{"compound": "MoSi2-type Au2Al", "space_group": "I4/mmm", "system": "Ga substituting for Al, 1 in 16", "method": "r2SCAN+SOC", "density of states within about 0.4 eV of the Fermi level [states/eV per atom]": 0.237}
{"compound": "(10-10) Ca3AuSn3Ge2 surface", "space_group": "No. 189", "system": "t_film = 13.0 Å", "method": "GGA-PBEsol", "density of states within about 0.2 eV of the Fermi level [states/eV per atom]": 0.363}